Simulation summary

unsupported 8-cation-layer (101) slab cleaved from ferroelectric o-HfO2 (Pca21), polar axis c, with 1 HCl taken up on each face per 36 Å² cell
functional: r²SCAN+rVV10
remark: not checked against measurements; includes the effect of the field from its faces' net charge; it may have no barrier to the lower form; only metastable
surface excess energy per unit area relative to the parent crystal and gaseous HCl at 0 K, averaged over both sides: 1.075 J m⁻²
formation energy relative to monoclinic P21/c bulk and gas-phase HCl at 0 K: 349.9 meV per cation
E_ads per HCl on the clean slab (negative if exothermic): -2.942 eV
ΔE above the lowest-energy configuration found for the same film: 47 meV per cation

freestanding ZrO2 membrane with (101) faces and 3 cation layers, derived from the tetragonal P42/nmc polymorph, indexed on a 3.6 × 3.6 × 5.2 Å cell, in-plane lattice relaxed, with areas as cut, bare
functional: r²SCAN on r²SCAN+rVV10 geometries
remark: not checked against measurements; the film left that phase as it relaxed, and what it became depends on the search
slab energy in excess of the bulk crystal divided by the total area of both surfaces: 1.024 J m⁻²
relative energy ΔE referenced to monoclinic P21/c bulk: 564.1 meV per cation
absolute value of the vacuum-level discontinuity across the film: 0.00 eV

free-standing (10-11) film of 3 cation layers cut from hexagonal (P-3m1) La2O3, indexed on a 3.9 × 3.9 × 6.1 Å cell, bare
functional: r²SCAN+rVV10
remark: not checked against measurements; the film left that phase as it relaxed, and what it became depends on the search
slab energy in excess of the bulk crystal divided by the total area of both surfaces: 1.386 J m⁻²
energy relative to the bulk hexagonal (P-3m1) phase: 788.9 meV per cation
absolute value of the vacuum-level discontinuity across the film: 0.78 eV

free-standing (100) film of 2 cation layers cut from body-centred tetragonal (P42/mnm) AlN, indexed on a 5.3 × 5.3 × 3.1 Å cell, bare
functional: one-shot HSE06 on r²SCAN+rVV10 orbitals and geometries
remark: not checked against measurements; the film left that phase as it relaxed, and what it became depends on the search
slab energy in excess of the bulk crystal divided by the total area of both surfaces: 1.346 J m⁻²
relative energy (bulk P63mc wurtzite taken as zero): 752.9 meV per cation

unsupported 8-cation-layer (011) slab cleaved from ferroelectric o-Hf0.5Zr0.5O2 (Pca21), polar axis c, Hf and Zr in alternate planes, at +3% biaxial strain, bare, faces named by its polarization as cut
functional: HSE06 on r²SCAN+rVV10 geometries
remark: not checked against measurements; the film left that phase as it relaxed, and what it became depends on the search
surface excess energy per unit area, averaged over both sides and referenced to the equally strained crystal: 1.247 J m⁻²
energy relative to the unstrained bulk monoclinic (P21/c) phase: 515.0 meV per cation
E_vac(P+ face) − E_vac(P− face): -0.01 eV

unsupported ultrathin film of rutile-phase GeO2 (P42/mnm) consisting of 2 cation planes parallel to (100), bare
functional: one-shot HSE06 on r²SCAN+rVV10 orbitals and geometries
remark: not checked against measurements; the film left that phase as it relaxed, and what it became depends on the search
slab energy in excess of the bulk crystal divided by the total area of both surfaces: 0.504 J m⁻²
relative energy E_rel (bulk P42/mnm rutile = 0): 398.0 meV per cation